Calculated properties

Sr₂PbTiO₆ in P4mm by SevenNet-l3i5 (machine-learned potential) (remark: without LO-TO splitting) => highest optical phonon frequency at Γ 793 cm^-1